Q: What does r2SCAN meta-GGA give for tetragonal LaAg$_{2}$Pb$_{2}$ (space group I4/mmm, #139)?
A: The energy of formation is -0.3 eV/atom.

Q: What does optB86b-vdW give for tetragonal Pd$_{2}$AuZn (space group P4/mmm, #123) (remark: doubtful: it includes the strain energy of another functional's geometry)?
A: The energy of formation is -0.3 eV/atom.

Task: estimate the RPA@r2SCAN result for tetragonal TiNi$_{2}$SiGe (space group I4mm, #107) (1/1 SL).
Answer: energy of formation -0.4 eV/atom

Task: estimate the LAK result for Ni2PdPtSi2 (space group P4mm) (1 + 1 superlattice) (remark: doubtful: it includes the strain energy of another functional's geometry).
Answer: energy of formation -0.6 eV/atom

Task: estimate the DFT (PBEsol) result for TaNbFe4Pt2 (space group P4/mmm) (1 + 1 superlattice).
Answer: energy of formation -0.3 eV/atom

Task: estimate the HSE06 hybrid DFT result for tetragonal Ta$_{2}$Ti$_{2}$WRu$_{3}$ (space group P4/mmm, #123) (4/4 SL).
Answer: energy of formation -0.6 eV/atom

Task: estimate the DFT (PBEsol) result for HfZrIn6 (space group I4mm) (1 + 1 superlattice).
Answer: energy of formation -0.2 eV/atom

Q: What does PET-MAD-S 1.6 (machine-learned potential) give for orthorhombic InGa$_{2}$As$_{2}$Sb (space group Imm2, #44)?
A: The energy of formation is -0.3 eV/atom.

Q: What does DFT-LDA give for Ti2Co3Ir3 (space group R-3m) (1 + 1 superlattice)?
A: The energy of formation is -0.5 eV/atom.

Task: estimate the DFT-LDA result for Ta3FeNi (space group Cmmm) (1 + 1 superlattice) (remark: doubtful: it includes the strain energy of another functional's geometry).
Answer: energy of formation -0.1 eV/atom

Q: What does r2SCAN meta-GGA give for tetragonal Sr$_{2}$CaNBi (space group P4/mmm, #123)?
A: The energy of formation is -1.1 eV/atom.

Task: estimate the PET-OMat-S (machine-learned potential) result for VCoSi (space group P63/mmc).
Answer: energy of formation -0.5 eV/atom

Q: What does TM give for orthorhombic Ba$_{2}$AgIrS$_{4}$ (space group Amm2, #38) (2/2 SL) (remark: doubtful: it includes the strain energy of another functional's geometry)?
A: The energy of formation is -1.1 eV/atom.

Q: What does PET-MAD-S 1.6 (machine-learned potential) give for rhombohedral ScTaN$_{2}$ (space group R3m, #160)?
A: The energy of formation is -1.8 eV/atom.

Q: What does PET-MAD-S 1.6 (machine-learned potential) give for trigonal VMoWSi$_{3}$C$_{6}$ (space group P3m1, #156) (1/1 SL)?
A: The energy of formation is 0.1 eV/atom.

Q: What does DFT (PBEsol) give for CrMoB (space group P4/nbm) (2 + 2 superlattice)?
A: The energy of formation is -0.4 eV/atom.

Task: estimate the DFT (PBEsol) result for tetragonal MgCoPtIn (space group P4/mmm, #123) (2/2 SL).
Answer: energy of formation -0.3 eV/atom

Task: estimate the r2SCAN meta-GGA result for trigonal ordered RhAl$_{0.5}$Ga$_{0.5}$ (space group P$\bar{3}$m1, #164) (3/3 SL).
Answer: energy of formation -0.9 eV/atom

Q: What does SCAN give for tetragonal BaAg$_{2}$SbAs (space group I4mm, #107) (1/1 SL) (remark: doubtful: it includes the strain energy of another functional's geometry)?
A: The energy of formation is -0.5 eV/atom.

Q: What does BEEF-vdW give for orthorhombic ZnInPO (space group Pmc2$_{1}$, #26) (remark: doubtful: it includes the strain energy of another functional's geometry)?
A: The energy of formation is -0.7 eV/atom.

Q: What does MACE-MPA-0 (machine-learned potential) give for tetragonal GdZn$_{2}$Si$_{2}$ (space group I4/mmm, #139)?
A: The energy of formation is -0.4 eV/atom.

Task: estimate the r2SCAN+rVV10 result for rhombohedral Ni$_{5}$CuIn$_{2}$ (space group R$\bar{3}$m, #166).
Answer: energy of formation 0.0 eV/atom

Q: What does r2SCAN+SOC give for orthorhombic MoPtSi (space group Pnma, #62) (remark: doubtful: it includes the strain energy of another functional's geometry)?
A: The energy of formation is -0.5 eV/atom.

Q: What does PET-MAD-S 1.6 (machine-learned potential) give for trigonal Ag$_{4}$PtAu (space group P$\bar{3}$m1, #164) (1/1 SL)?
A: The energy of formation is 0.0 eV/atom.